First-principles data

r²SCAN+rVV10 run on Ba2YTaS6 (R-3m) finished: yttrium electric field gradient (V_zz) = -4.56 ×10²¹ V/m², electric field gradient asymmetry η at the yttrium nucleus = 0.00
DFT-r2SCAN run on YPdIn2 (Cmcm) finished: yttrium electric field gradient (V_zz) = 4.90 ×10²¹ V/m², electric field gradient asymmetry η at the yttrium nucleus = 0.87, palladium electric field gradient (V_zz) = 3.19 ×10²¹ V/m², electric field gradient asymmetry η at the palladium nucleus = 0.82, magnitude of C_Q(Pd) = 50.9 MHz, highest NQR transition frequency for Pd = 13.9 MHz
r²SCAN+rVV10 run on InLiCl4 (C2/m) finished: lithium electric field gradient (V_zz) = 0.055 ×10²¹ V/m², electric field gradient asymmetry η at the lithium nucleus = 0.21, magnitude of C_Q(Li) = 0.053 MHz, highest NQR transition frequency for Li = 0.027 MHz, indium electric field gradient (V_zz) = -11.5 ×10²¹ V/m², electric field gradient asymmetry η at the indium nucleus = 0.19
DFT-r2SCAN run on GaZnTlO4 (R3m) finished: gallium electric field gradient (V_zz) = -7.10 ×10²¹ V/m², electric field gradient asymmetry η at the gallium nucleus = 0.00, magnitude of C_Q(Ga) = 29.4 MHz, highest NQR transition frequency for Ga = 14.7 MHz